| formula | space group | functional | result |
|---|---|---|---|
| NaBa4Ge3S10Cl | P63 | r2SCAN+rVV10 | number of 5p electrons per barium atom in filled states 6.0; band center ε_5p − E_VBM of occupied Ba states -11.88 eV; number of 4s electrons per germanium atom in filled states 1.2; band center ε_4s − E_VBM of occupied Ge states -10.24 eV; number of 4p electrons per germanium atom in filled states 2.2; number of 3p electrons per sulfur atom in filled states 4.9 |
| Hf2ZrP | Cmcm | r2SCAN | number of 5d electrons per hafnium atom in filled states 3.1; occupied Hf 5d band center relative to the Fermi level -1.90 eV; number of 4d electrons per zirconium atom in filled states 3.1; occupied Zr 4d band center relative to the Fermi level -1.59 eV; number of 3p electrons per phosphorus atom in filled states 3.7; occupied P 3p band center relative to the Fermi level -4.28 eV |
| Mg₃Al₁₁ | Immm | r2SCAN | number of 3p electrons per aluminum atom in filled states 2.3; occupied Al 3p band center relative to the Fermi level -3.82 eV |
| CeRuIn | C2/m | r2SCAN | number of 5d electrons per cerium atom in filled states 2.4; occupied Ce 5d band center relative to the Fermi level -2.54 eV; number of 4f electrons per cerium atom in filled states 1.1; occupied Ce 4f band center relative to the Fermi level -1.49 eV; number of 4d electrons per ruthenium atom in filled states 7.2; occupied Ru 4d band center relative to the Fermi level -2.58 eV |
| GdCu₄Ag | F-43m | r2SCAN | number of 4d electrons per silver atom in filled states 9.8; occupied Ag 4d band center relative to the Fermi level -5.10 eV |
| NbFeGe | P4/nmm | r2SCAN | number of 4d electrons per niobium atom in filled states 4.4; occupied Nb 4d band center relative to the Fermi level -2.52 eV; number of 3d electrons per iron atom in filled states 6.7; occupied Fe 3d band center relative to the Fermi level -2.95 eV; number of 4s electrons per germanium atom in filled states 1.3; occupied Ge 4s band center relative to the Fermi level -9.92 eV |
| Ir₂ZrSn | P6₃/mmc | r2SCAN | number of 4d electrons per zirconium atom in filled states 2.9; occupied Zr 4d band center relative to the Fermi level -2.59 eV; number of 5d electrons per iridium atom in filled states 8.1; occupied Ir 5d band center relative to the Fermi level -2.92 eV; number of 5s electrons per tin atom in filled states 1.3; occupied Sn 5s band center relative to the Fermi level -8.50 eV |
| CaNi₄Cu | F-43m | r2SCAN | number of 3d electrons per nickel atom in filled states 8.9; occupied Ni 3d band center relative to the Fermi level -1.72 eV; number of 3d electrons per copper atom in filled states 9.8; occupied Cu 3d band center relative to the Fermi level -2.29 eV |
| Ba4Bi3SbO12 | C2/m | r2SCAN | number of 5s electrons per antimony atom in filled states 0.7; band center ε_5s − E_VBM of occupied Sb states -8.33 eV; number of 5p electrons per antimony atom in filled states 1.1; band center ε_5p − E_VBM of occupied Sb states -5.02 eV; number of 2p electrons per oxygen atom in filled states 5.2; band center ε_2p − E_VBM of occupied O states -2.76 eV |
| HfNiAu | I4mm | r2SCAN | number of 5d electrons per hafnium atom in filled states 3.2; occupied Hf 5d band center relative to the Fermi level -2.95 eV; number of 3d electrons per nickel atom in filled states 8.9; occupied Ni 3d band center relative to the Fermi level -1.75 eV; number of 5d electrons per gold atom in filled states 9.5; occupied Au 5d band center relative to the Fermi level -5.55 eV |
| Sr₂Mg₃GaSn₄ | P-4m2 | r2SCAN | number of 4s electrons per gallium atom in filled states 1.3; occupied Ga 4s band center relative to the Fermi level -6.30 eV; number of 4p electrons per gallium atom in filled states 2.2; occupied Ga 4p band center relative to the Fermi level -3.68 eV; number of 5s electrons per tin atom in filled states 1.6; occupied Sn 5s band center relative to the Fermi level -7.46 eV |
| FeSi₄P₄ | P1 | r2SCAN | number of 3d electrons per iron atom in filled states 7.2; band center ε_3d − E_VBM of occupied Fe states -1.23 eV; number of 3p electrons per silicon atom in filled states 2.5; number of 3p electrons per phosphorus atom in filled states 3.6; band center ε_3p − E_VBM of occupied P states -4.02 eV |
| CoSeI | Pmmn | r2SCAN+rVV10 | number of 3d electrons per cobalt atom in filled states 7.8; occupied Co 3d band center relative to the Fermi level -1.71 eV; number of 4p electrons per selenium atom in filled states 4.3; occupied Se 4p band center relative to the Fermi level -3.92 eV; number of 5p electrons per iodine atom in filled states 5.2; occupied I 5p band center relative to the Fermi level -2.79 eV |
| SrNiRhGe₂ | P4/nmm | r2SCAN | number of 4p electrons per germanium atom in filled states 3.1; occupied Ge 4p band center relative to the Fermi level -3.16 eV |
| LiGaSnSe₄ | I-4 | r2SCAN+rVV10 | number of 4p electrons per selenium atom in filled states 4.6; band center ε_4p − E_VBM of occupied Se states -1.81 eV |
| Ce₂UAs₂N₂ | C2/m | r2SCAN | number of 5f electrons per uranium atom in filled states 2.8; occupied U 5f band center relative to the Fermi level -2.44 eV; number of 4s electrons per arsenic atom in filled states 1.5; occupied As 4s band center relative to the Fermi level -10.31 eV; number of 4p electrons per arsenic atom in filled states 3.7; occupied As 4p band center relative to the Fermi level -2.24 eV |
| Ta₅Ir₄Pd | P4/mmm | r2SCAN | number of 5d electrons per tantalum atom in filled states 3.9; occupied Ta 5d band center relative to the Fermi level -2.83 eV; number of 5d electrons per iridium atom in filled states 7.9; occupied Ir 5d band center relative to the Fermi level -3.44 eV; number of 4d electrons per palladium atom in filled states 9.2; occupied Pd 4d band center relative to the Fermi level -3.94 eV |
| Ti₅CSb₃ | P6₃/mcm | r2SCAN | number of 5p electrons per antimony atom in filled states 3.7; occupied Sb 5p band center relative to the Fermi level -4.22 eV |
| Ni₃PdTe₈ | C2/m | r2SCAN+rVV10 | number of 5p electrons per tellurium atom in filled states 4.2; occupied Te 5p band center relative to the Fermi level -3.40 eV |
| BaPd₃S₄ | Pm-3n | r2SCAN | number of 5p electrons per barium atom in filled states 6.0; occupied Ba 5p band center relative to the Fermi level -11.01 eV; number of 4d electrons per palladium atom in filled states 9.0; occupied Pd 4d band center relative to the Fermi level -2.44 eV; number of 3p electrons per sulfur atom in filled states 4.7; occupied S 3p band center relative to the Fermi level -2.90 eV |
| C₄H₁₄CoN₂O₆P₂ | C2/c | r2SCAN+rVV10 | number of 2p electrons per nitrogen atom in filled states 3.2; band center ε_2p − E_VBM of occupied N states -8.05 eV; number of 1s electrons per hydrogen atom in filled states 0.6; band center ε_1s − E_VBM of occupied H states -6.80 eV; number of 3d electrons per cobalt atom in filled states 7.2; band center ε_3d − E_VBM of occupied Co states -1.92 eV |
| Y8CoIn3 | P63mc | r2SCAN | number of 4d electrons per yttrium atom in filled states 2.0; occupied Y 4d band center relative to the Fermi level -1.45 eV; number of 3d electrons per cobalt atom in filled states 7.8; occupied Co 3d band center relative to the Fermi level -1.80 eV; number of 5s electrons per indium atom in filled states 1.2; occupied In 5s band center relative to the Fermi level -5.82 eV |
| SrPt₂GaSi | P4/nmm | r2SCAN | number of 3p electrons per silicon atom in filled states 2.9; occupied Si 3p band center relative to the Fermi level -3.83 eV |
| SrRh₆GeAs₃ | P-6m2 | r2SCAN | number of 4d electrons per rhodium atom in filled states 8.4; occupied Rh 4d band center relative to the Fermi level -2.82 eV; number of 4s electrons per germanium atom in filled states 1.4; occupied Ge 4s band center relative to the Fermi level -9.88 eV; number of 4p electrons per germanium atom in filled states 2.7; occupied Ge 4p band center relative to the Fermi level -4.64 eV |